crystal & symmetry & system & method & remark & ionisation energy [eV] & observed \\
\hline
Ga$_{3}$AlIn$_{2}$N$_{6}$ & P31m & (10$\bar{1}$0) facet, d$_{slab}$ = 9.9 Å & GGA-PBEsol & - & 5.46 & - \\
BiSbTe$_{3}$ & R3m & nanosheet, 3L & PBEsol+D3(BJ) & doubtful & 4.70 & - \\
1T-SnSe2 & P-3m1 & sheet, 1 layer & PBE+rVV10L & - & 5.98 & - \\
ScInF6 & R-3 & (10-10) surface, 8.1 Å film & GGA-PBEsol & doubtful: the cells may differ in a second way, such as a distortion that only some of them made, so their differences needn't come from the stated change & 9.16 & - \\
cristobalite-like GeSe2 & I-42d & (110) surface, 8.2 Å film & GGA-PBE & - & 5.65 & - \\
alpha-quartz SiO$_{2}$ & P3$_{1}$21 & (0001) facet, d$_{slab}$ = 11.0 Å & PBE0@PBE & - & 10.17 & SiO2 (amorphous): ionisation energy = 9.4 eV \\
β-Si$_{3}$N$_{4}$ & - & (0001) facet, d$_{slab}$ = 4.4 Å & GGA-PBE & - & 5.84 & - \\
HfO$_{2}$ & - & film with its surfaces parallel to the (100) planes, around 7 Å in thickness & GGA-PBEsol & - & 5.77 & - \\